DFT results

| Compound | Space group | Case | Functional | Remark | Result |
|---|---|---|---|---|---|
| CuPt₅Mg₄ | #123 | neutral antisite Cu on the Mg sublattice (site 1 of 2), 40-atom host supercell, chemical potentials taken from the elemental phases | PBEsol | - | E_f 1.36 eV |
| BiSnIn₃ | #12 | - | r2SCAN | doubtful | near-Fermi-level density of states (DOS, window half-width ≈ 0.2 eV) 0.433 states/eV per atom |